According to B2GP-PLYP-D3(BJ)//ωB97X-D3(BJ), the THF-loss channel leading to Co(CO)(NO)⁻ in gas-phase DEA to Co(CO)(NO)·THF (thf: tetrahydrofuran) (remark: not checked against measurements) has a thermodynamic threshold (T = 0 K) of -0.76 eV. According to PBE0-D3(BJ)//ωB97X-D3(BJ), the gas-phase dissociative ionization e⁻ + Te(OH)(OtBu) → Te(OtBu) + OH⁺ + 2 e⁻ (remark: not checked against measurements) has a thermodynamic threshold (T = 0 K) of 15.72 eV. According to CCSD(T)//ωB97X-D3(BJ), the gas-phase dissociative ionization e⁻ + SbH2(OtBu) → SbH(OtBu)⁺ + H + 2 e⁻ (remark: not checked against measurements) has a thermodynamic threshold (T = 0 K) of 10.07 eV. According to ωB97M-V//ωB97X-D3(BJ), the gas-phase dissociative ionization e⁻ + Pd(OH)(hfac) → Pd(OH)⁺ + hfac + 2 e⁻ (hfac: hexafluoroacetylacetonato) (remark: not checked against measurements) has a thermodynamic threshold (T = 0 K) of 11.79 eV. According to r²SCAN-D4//ωB97X-D3(BJ), the gas-phase dissociative ionization e⁻ + CrO2H(NMe2) → CrO2(NMe2)⁺ + H + 2 e⁻ (remark: not checked against measurements; the double hybrid and the other functionals disagree) has a thermodynamic threshold (T = 0 K) of 11.08 eV. According to CCSD(T)//ωB97X-D3(BJ), the gas-phase dissociative electron attachment e⁻ + NbF4(NHMe) → NbF4⁻ + NHMe (remark: not checked against measurements) has a thermodynamic threshold (T = 0 K) of 1.70 eV. According to ωB97M-V//ωB97X-D3(BJ), the gas-phase dissociative electron attachment e⁻ + BMe2Ph → BMePh + CH3⁻ (remark: not checked against measurements) has a thermodynamic threshold (T = 0 K) of 4.46 eV. According to CCSD(T)//ωB97X-D3(BJ), the gas-phase dissociative ionization e⁻ + YCl2(NMe2) → YCl2⁺ + NMe2 + 2 e⁻ (remark: not checked against measurements) has a thermodynamic threshold (T = 0 K) of 10.52 eV.